Calculated properties

Formula; Symmetry; Case; Theory; Remark; Result
NiRhAl2; No. 156; in the unit cell of NiCuAl2; PBEsol; -; electrical resistivity at 300 K 13.2 μΩ·cm
Ba3Sr; Fm-3m; -; HSE06; -; E_form 0.01 eV per atom
HfLi; P4/nmm; -; r2SCAN+SOC; -; DOS near E_F (about ±0.2 eV) 0.534 states/eV per atom
Cs2LiGaF6; No. 225; -; LDA; doubtful: it includes the strain energy of another functional's geometry; E_form -3.04 eV per atom